DFT results

CNTi2(10-10) (#166), 5.2 Å thick layer; r²SCAN; surface energy 3.77 J/m²